With r²SCAN, we obtain for TiFe2Ga [Fm-3m] (remark: doubtful) a ΔHf of -0.19 eV/atom.
With LDA, we obtain for Cd2ZnO3 [Cc] a ΔHf of -1.26 eV/atom.
Calculations on Sc3Al [Pm-3m] with LDA yield a ΔHf of -0.28 eV/atom.
With SG4, we obtain for Sc2TeSe [P-6m2] a ΔHf of -1.42 eV/atom.
With SevenNet-l3i5 (machine-learned potential), we obtain for MgHgTe2 [Pmn21] a ΔHf of -0.45 eV/atom.
Calculations on Ru2O3 [C2/c] with LDA yield a ΔHf of -1.11 eV/atom.
With LDA, we obtain for V5Ni [P2/m] a ΔHf of -0.07 eV/atom.
With PET-OMAD-S (machine-learned potential), we obtain for BaBi [C2/m] a ΔHf of -0.84 eV/atom.